DFT results

Formula & System & Theory & Remark & Surface-normal component of the infrared intensity per cell [km/mol] \\
\hline
Si(100)-(2×1):H,OH (one of each per dimer, OH at the same end of every dimer in a row) & band of the N-C stretch of CH3 bonded to N (mixed with the C-C stretch of CH3 bonded to C; the lower in wavenumber of 2 such; 3 modes per cell) at the reacting site after the step O-H* + Hf(NEtMe)4 → O-Hf(NEtMe)3* + HNEtMe, slab model with a cell area of 1.2 nm² & rev-vdW-DF2 & not checked against measurements; the product may have lower forms & 4.4 \\